First-principles data

| Compound | Space group | Case | Method | Remark | Energy of substitution [eV] |
|---|---|---|---|---|---|
| PdSnSe3 | C2/m | Al substituting for Pd, 1 in 6 | r2SCAN+rVV10 | doubtful | -0.1 |
| CdGa5Al5O16 | Cm | Sn substituting for Ga (site 3 of 4), 1 in 5 | r2SCAN+D3(BJ) | - | 3.2 |
| rhombohedral barium bismuth oxide | R-3 | Sr replacing Bi (site 2 of 2), site fraction 1/8 | LDA | doubtful: it includes the strain energy of another functional's geometry | -3.2 |
| Mn2FeGe | P4/mmm | Ti replacing Mn, site fraction 1/16 | PET-OMat-S (machine-learned potential) | - | -0.6 |